Calculations on BaGa2Sb2 (space group Pnma) with r2SCAN with spin–orbit coupling yield a r²SCAN bandgap including SOC of 0.24 eV. In the lab, it shows a band gap of 0.35 eV (orthorhombic, approximate).

With r2SCAN+rVV10, we obtain for BiInSe2 (space group R-3m, rhombohedral) a bismuth 6s density of states at the Fermi energy per eV per bismuth atom of 0.002, a bismuth 6p density of states at the Fermi energy per eV per bismuth atom of 0.024, an indium 5s density of states at the Fermi energy per eV per indium atom of 0.024, an indium 5p density of states at the Fermi energy per eV per indium atom of 0.011 and a selenium 4p density of states at the Fermi energy per eV per selenium atom of 0.018.

Calculations on BaIrPdGe2 (space group I-4m2) with r2SCAN meta-GGA yield a D(E_F) with spin-orbit interaction of 0.46 per eV per atom.

Calculations on Rh2AuIn (space group Fm-3m, cubic) with r2SCAN meta-GGA yield a shortest Rh–Au bond length of 2.76 Å and a shortest Rh–In bond length of 2.76 Å.

With r2SCAN+rVV10, we obtain for C14H18Br2HgN2 (space group P-1, triclinic) a 2p orbital population per N atom (occupied states) of 3.4, a centroid of the occupied N 2p PDOS (E_VBM = 0) of -3.48 eV, a 1s orbital population per H atom (occupied states) of 0.7, a centroid of the occupied H 1s PDOS (E_VBM = 0) of -4.67 eV, a 5d orbital population per Hg atom (occupied states) of 9.9 and a centroid of the occupied Hg 5d PDOS (E_VBM = 0) of -5.07 eV.

With r2SCAN meta-GGA, we obtain for Sr3RhGe3 (space group Cmcm) a shortest Rh–Ge bond length of 2.60 Å, a nearest-neighbour spacing d(Ge–Ge) of 2.76 Å and a shortest Sr–Ge bond length of 3.17 Å.

Calculations on Hg3CrO4S2 (space group P21/c, monoclinic) with r2SCAN meta-GGA yield a 5d orbital population per Hg atom (occupied states) of 9.9, a centroid of the occupied Hg 5d PDOS (E_VBM = 0) of -5.62 eV, a 3d orbital population per Cr atom (occupied states) of 3.9, a centroid of the occupied Cr 3d PDOS (E_VBM = 0) of -3.53 eV, a 2p orbital population per O atom (occupied states) of 4.8 and a centroid of the occupied O 2p PDOS (E_VBM = 0) of -2.09 eV.

With r2SCAN meta-GGA, we obtain for TiCr2AlC2 (space group P63/mmc) a carbon 2p band centre (filled states only, Fermi level at zero) of -4.03 eV.

Calculations on Ba3InGa3 (space group C2/m) with r2SCAN meta-GGA yield a V/N of 32.6 Å³/atom.

With HSE06 hybrid DFT, we obtain for NaOs(PO4)2 (space group C2/m) a calculated direct band gap of 2.34 eV.

Calculations on Sr2Au4GaAl3 (space group P-4m2, tetragonal) with r2SCAN meta-GGA yield a C11 of 129 GPa, a C12 of 38.6 GPa, a C13 of 71.4 GPa, a C33 of 111 GPa, a C44 of 31.4 GPa and a C66 of 22.0 GPa.

Calculations on Hg3O2(SO4) (space group P3121) with r2SCAN+rVV10 yield an average QTAIM atomic volume of Hg of 19.6 Å^3, an average QTAIM atomic volume of S of 3.6 Å^3 and an average QTAIM atomic volume of O of 13.6 Å^3.

With r2SCAN meta-GGA, we obtain for Ce3Ni6Si2 (space group Im-3m, cubic) a principal component of the electric field gradient at the nickel site of -2.85 ×10²¹ V/m², an EFG asymmetry parameter η at the Ni site of 0.71, a Ni quadrupolar coupling constant C_Q (absolute value) of 11.2 MHz, a highest ν_NQR(Ni) of 6.03 MHz, a principal component of the electric field gradient at the silicon site of -1.14 ×10²¹ V/m² and an EFG asymmetry parameter η at the Si site of 0.00.

With r2SCAN+U+rVV10, we obtain for Rb2NiI5 (space group I4mm, tetragonal) a principal component of the electric field gradient at the rubidium site of 0.30 ×10²¹ V/m², an EFG asymmetry parameter η at the Rb site of 0.65, a Rb quadrupolar coupling constant C_Q (absolute value) of 0.971 MHz, a highest ν_NQR(Rb) of 0.519 MHz, a principal component of the electric field gradient at the nickel site of 7.51 ×10²¹ V/m² and an EFG asymmetry parameter η at the Ni site of 0.00.

With r2SCAN meta-GGA, we obtain for Mg8Zn2In (space group C2/m, monoclinic) a 3d orbital population per Zn atom (occupied states) of 10, a zinc 3d band centre (filled states only, Fermi level at zero) of -7.67 eV, a 5s orbital population per In atom (occupied states) of 1.7, an indium 5s band centre (filled states only, Fermi level at zero) of -5.69 eV, a 5p orbital population per In atom (occupied states) of 3.8 and an indium 5p band centre (filled states only, Fermi level at zero) of -2.47 eV.

With r2SCAN+rVV10, we obtain for tetragonal Rb2TeBr6 a B/G ratio of 2.87, a v_l of 2.38 km/s, a shear-wave speed c_s of 1.16 km/s, a v_m of 1.31 km/s, a Debye characteristic temperature of 120 K and a theoretical minimum κ_L of 0.25 W/(m·K).

Calculations on SrPt4Au8 (space group I4/mmm) with r2SCAN meta-GGA yield a shortest Pt–Au bond length of 2.72 Å and a shortest Sr–Au bond length of 3.16 Å.

Calculations on Ruddlesden–Popper Cs3Cd2Cl7 with r2SCAN+rVV10 yield a valence-band separation E_v1 − E_v2 of 0.00 eV.

With r2SCAN meta-GGA, we obtain for SrHf4(AsO4)6 (space group R-3, rhombohedral) a r2SCAN-calculated gap in the absence of spin-orbit effects of 5.27 eV.

With r2SCAN meta-GGA, we obtain for NaEuVO4 (space group Cmcm, orthorhombic) a V/N of 14.8 Å³/atom.

Calculations on NbIrZn (space group P-62m) with r2SCAN meta-GGA yield a V/N of 15.2 Å³/atom.

Calculations on Ca2Cr3O8 (space group P-1, triclinic) with r2SCAN+U yield a C24 of -6.5 GPa, a C25 of -21.8 GPa, a C26 of 6.5 GPa, a C34 of -6.6 GPa, a C35 of -5.0 GPa and a C36 of -4.9 GPa.

With r2SCAN+rVV10, we obtain for C11H11F3N2O3S (space group P-1) a mean Bader charge on carbon atoms of 0.41 e, a mean Bader charge on hydrogen atoms of 0.06 e, a mean Bader charge on oxygen atoms of -1.31 e, a mean Bader charge on nitrogen atoms of -1.30 e, a mean Bader charge on sulfur atoms of 3.34 e and a mean Bader charge on fluorine atoms of -0.67 e.

With r2SCAN meta-GGA, we obtain for Zr4Ru5Sn (space group P4/mmm, tetragonal) a 4d orbital population per Zr atom (occupied states) of 2.9, a zirconium 4d band centre (filled states only, Fermi level at zero) of -3.00 eV, a 4d orbital population per Ru atom (occupied states) of 7.4, a ruthenium 4d band centre (filled states only, Fermi level at zero) of -2.77 eV, a 5s orbital population per Sn atom (occupied states) of 1.2 and a tin 5s band centre (filled states only, Fermi level at zero) of -9.01 eV.

Calculations on ZrTi2Fe3 (space group P4/mmm) with r2SCAN meta-GGA yield a g(E_F) of 0.78 per eV per atom.

Calculations on PdAl6Si2 (space group P-62m, hexagonal) with r2SCAN meta-GGA yield a resistivity–mean free path product along the worst axis of 19.8 ×10⁻¹⁶ Ω m².

With r2SCAN+rVV10, we obtain for K2NaInI6 (space group R3, rhombohedral) an average QTAIM atomic volume of K of 24.2 Å^3, an average QTAIM atomic volume of Na of 10.0 Å^3, an average QTAIM atomic volume of In of 17.6 Å^3 and an average QTAIM atomic volume of I of 54.0 Å^3.

Calculations on BaLaTe2 (space group R-3m, rhombohedral) with r2SCAN+rVV10 yield a D(E_F) with spin-orbit interaction of 0.51 per eV per atom.

Calculations on Y2FePdC (space group P4/mmm, tetragonal) with r2SCAN meta-GGA yield a mean imaginary part of the interband dielectric function from 800 to 2500 nm of 22.

Calculations on C7H7ClCuNO (space group P21/c) with r2SCAN+rVV10 yield an E_f of -0.20 eV/atom.

Calculations on δ′-SrSiO3 with r2SCAN shifted to the HSE06 gap yield an optical absorption edge at 1 μm⁻¹ (direct transitions only) of 7.02 eV, a calculated absorption edge offset above E_g of 0.51 eV, an optical absorption edge at 10 μm⁻¹ (direct transitions only) of 8.15 eV, a direct contribution to the absorption coefficient at 589 nm of 0.00 per μm and an ideal solar cell efficiency for a 0.5 μm thick absorber with direct absorption only of 0.0 %.

Calculations on Lu2RuRh (space group Fm-3m, cubic) with r2SCAN meta-GGA yield a 4d orbital population per Rh atom (occupied states) of 8.3 and a rhodium 4d band centre (filled states only, Fermi level at zero) of -2.37 eV.